DFT results

compound & case & method & remark & quadrupole interaction constant eQV_zz/h for zirconium-91 [MHz] \\
\hline
baddeleyite (ZrO2) & La dopant on a Zr site paired with a vacant O site, charge -2, spin 1/2, on the O site with 3 Zr at a mean 2.09 Å, about C1 symmetry, nucleus: Zr with 7 O at 2.11 to 2.26 Å, 3.27 Å from the atom with the most spin & DD-PBE0 on HSE06 geometries & not checked against measurements & -16.5 \\